DFT results

HSE06 on r2SCAN geometries gives interstitial Au at the Lomer edge dislocation in Si (Fd-3m) (Burgers vector 1/2⟨110⟩, line along ⟨110⟩, glide plane (001), core structure: 5/7 ring, one defect per 15.4 Å of line) (remark: the same calculation in r2SCAN missed its lab check; the crystal between the cell's cores is strongly sheared) a binding energy to the dislocation (positive if they attract, Fermi level at mid-gap, charge 0 at the core and +1 in the bulk) of 1.83 eV, a binding energy to the dislocation (positive if they attract, charge +1) of 1.82 eV, a binding energy to the dislocation (positive if they attract, charge 0) of 2.23 eV and a binding energy to the dislocation (positive if they attract, charge -1) of 2.48 eV.
HSE06 on r2SCAN geometries gives interstitial B at the C core of the basal 30° Shockley partial in SiC (#186) (4H polytype, Burgers vector 1/3⟨1-100⟩, line along ⟨11-20⟩, glide plane (0001), core structure: glide set, with its core atoms paired along the line, one defect per 12.3 Å of line) (remark: the same calculation in r2SCAN missed its lab check in Si) a binding energy to the dislocation (positive if they attract, charge +1) of 5.13 eV and a binding energy to the dislocation (positive if they attract, charge -1) of 6.16 eV.
dielectric-dependent r2SCAN hybrid on r2SCAN geometries gives P on B's site at the As core of the 90° Shockley partial in BAs (#216) (Burgers vector 1/6⟨112⟩, line along ⟨110⟩, glide plane (111), core structure: glide set, with the double-period reconstruction, one defect per 13.5 Å of line) (remark: the same calculation in r2SCAN missed its lab check in Si; the core shifts or is rebuilt, so it depends on the defects' spacing; includes the potential of a charged line, which depends on the cell; an electronic state is unsure) a binding energy to the dislocation (positive if they attract, Fermi level 46% of the way up the gap, charge -2 at the core and +2 in the bulk) of 3.00 eV.
DFT (r2SCAN) gives the Ga vacancy at the perfect screw dislocation in GaAs (F-43m) (Burgers vector 1/2⟨110⟩, line along ⟨110⟩, core structure: glide set, reconstructed with a double period, one defect per 16.0 Å of line) (remark: this method missed its lab check in Si; may include the metastable core's own relaxation) a binding energy to the dislocation (positive if they attract, Fermi level 0.14 eV above the valence band) of 2.03 eV and a binding energy to the dislocation (positive if they attract, Fermi level 0.79 eV above the valence band) of 1.17 eV.